{"formula": "Sn3N4", "sg": "P31c", "xc": "PET-OMat-S (machine-learned potential)", "remark": "without LO-TO splitting", "highest-frequency Γ mode without LO–TO splitting [cm^-1]": 740}
{"formula": "BN", "case": "sheet, +1.5% biaxial strain in its plane", "xc": "MACE-MPA-0 (machine-learned potential)", "remark": "without LO-TO splitting", "highest-frequency Γ mode without LO–TO splitting [cm^-1]": 716}
{"formula": "YPb2NbO6", "sg": "P4/mmm", "xc": "SevenNet-l3i5 (machine-learned potential)", "remark": "without LO-TO splitting", "highest-frequency Γ mode without LO–TO splitting [cm^-1]": 763}
{"formula": "HgS2Zn", "sg": "P63mc, #186", "xc": "PBEsol", "remark": "without LO-TO splitting", "highest-frequency Γ mode without LO–TO splitting [cm^-1]": 331}